First-principles data

- SrMg₄AgZn₂ (#166), neutral Zn interstitial, periodic cell with 32 atoms: DFT-r2SCAN average DOS within approximately ±0.4 eV of the Fermi level 0.396 states/eV per atom
- ScPtAu (#107): r2SCAN+D3(BJ) average DOS within approximately ±0.4 eV of the Fermi level 0.436 states/eV per atom
- Ba₂TiRuO₆ (#123), neutral Ti on the Ba site, 30-atom supercell, referenced to the pure elements: r2SCAN+D3(BJ)-ATM energy of formation 2.41 eV
- anti-CdI2-type Ti₂O, Nb replacing Ti, substituted fraction x = 1/18: GFN1-xTB (tight binding) average DOS within approximately ±0.4 eV of the Fermi level 2.467 states/eV per atom
- TaW2MoS8 (P1), neutral S-on-W antisite (site 1 of 2), 24-atom cell, from the pure elements: r2SCAN+D3(BJ) energy of formation 4.84 eV
- IrPt₇ (#225), neutral interstitial H atom, periodic cell with 32 atoms: DFT-HSE06 average DOS within approximately ±0.4 eV of the Fermi level 1.131 states/eV per atom
- Zr₅Te₄ (#87), Ta replacing Zr (12-fold site), 10% Ta substitution: DFT-r2SCAN average DOS within approximately ±0.4 eV of the Fermi level 0.533 states/eV per atom
- TaRh6Pt5 (Cmmm): MACE-MPA-0 (machine-learned potential) bulk elastic modulus 268 GPa
- LiPdH (P4/mmm), (110) surface, 15.6 Å film: PET-MAD-S 1.6 (machine-learned potential) surface energy per unit area 0.94 J/m2
- AlB2-type ZrB₂: rev-vdW-DF2 average DOS within approximately ±0.4 eV of the Fermi level 0.104 states/eV per atom
- (110)-oriented BeSiSb₂ surface (#122), 12.3 Å slab: DFT-HSE06 computed band gap 0.57 eV
- NbW₃Si₈ (#123), Sb replacing Si (site 4 of 4), substituted fraction x = 1/32: DFT-r2SCAN lattice parameter along the a axis 3.238 Å, lattice parameter c 15.88 Å, mean dopant-site bond length (CN = 10) 2.739 Å, per-atom volume change ΔV/V0 1.356 %